Computed values

compound  space group  case  theory  result  measured
chromium selenide bromide  Pmmn, no. 59  -  r²SCAN+rVV10  largest principal effective mass of holes 4.84 m₀; splitting between the top two valence bands at the VBM 0.25 eV; closest approach in energy of the next band to the lowest conduction band in the vicinity of the CBM 0.00 eV; smallest energy separation to the next band among states near the valence band maximum 0.14 eV  -
O$_{8}$P$_{2}$Tl$_{2}$Zr  P$\bar{3}$, no. 147  -  DFT (r2SCAN)  volume 17.0 Å³/atom  -
ordered Rb$_{0.5}$Na$_{0.5}$NbO$_{3}$  Amm2, no. 38  -  DFT (r2SCAN)  volume 13.0 Å³/atom  -
Co$_{2}$KP$_{2}$  I4/mmm, no. 139  -  DFT (r2SCAN)  minimum over directions of the r2SCAN phonon-limited resistivity ρ at 300 K 12.13 μΩ·cm; resistivity ratio of the least conductive to the most conductive direction at the r2SCAN level 18.52; phonon contribution to the resistivity at 77 K (Ziman formula, r2SCAN meta-GGA) 1.79 μΩ·cm; r2SCAN relative temperature coefficient of the electron-phonon resistivity, d(ln ρ)/dT, at 300 K 0.40 % per K; electron momentum relaxation time at 300 K (Drude model) 25.0 fs; r2SCAN plasma frequency 3.32 eV  -
CuO$_{6}$Y$_{3}$  P$\bar{1}$, no. 2  -  r²SCANh  calculated minimum direct band gap 2.22 eV; crystal density 5.54 g/cm³  -
ordered Na$_{0.5}$Li$_{1.5}$Bi  P6$_{3}$/mmc, no. 194  -  DFT (r2SCAN)  total magnetic moment per atom 0.00 Bohr magnetons per atom  -
CaCo$_{2}$Y$_{2}$  P$\bar{6}$m2, no. 187  -  DFT (r2SCAN)  crystal density 4.12 g/cm³; E$_{coh}$ 4.05 eV/atom; DOS at the Fermi level 0.504 per eV per atom  -
NbO$_{4}$Rh  Cmm2, no. 35  -  vdW-DF-cx  volume 11.1 Å³/atom  -
β-Ga2Se3  Cc  -  hybrid DFT (HSE06)  E$_{f}$ -0.70 eV/atom  Ga2Se3 (cubic, F-43m): formation enthalpy -408.8 kJ/mol, or -0.8474 eV/atom (298 K)
magnesium fluoride  I4/m, no. 87  -  r²SCAN, of the electrons alone, at long wavelengths  n 1.324; Δn 0.025  MgF2 (P42/mnm): refractive index 1.39 (at 633 nm), size of the birefringence 0.012 (single crystal, green light, optically positive)
NaPb2IO6  P21/c  -  r²SCAN+rVV10  max. Brillouin FOM (n⁷p²/ρv) 252.5 10⁻⁹ m² s/kg; pressure coefficient of the mean refractive index 7.26 10⁻³ per GPa; largest stress-optical coefficient 23.23 per TPa; highest AO figure of merit for longitudinal acoustic waves 21.7 10⁻¹⁵ s³/kg  -
SrAgAl  P213  -  DFT (r2SCAN)  volume 27.4 Å³/atom  -
behierite (tantalum borate)  -  -  r²SCAN+rVV10  lowest zone-center optical phonon frequency 155 cm-1; highest optical phonon frequency for q → 0 including the nonanalytic term 1171 cm-1  -
NaY2AgSe4  P2/m  -  r²SCAN+rVV10  low-frequency dielectric constant 18.5  -
Cs2Rb2MoO5  C2  -  hybrid DFT (HSE06)  calculated minimum direct band gap 4.23 eV  -
BaP$_{4}$Th$_{3}$  Pm$\bar{3}$m, no. 221  wavelength: 633, thickness: 10  PBEsol, from the optical spectrum  intraband plasma energy ħω_p 3.92 eV  -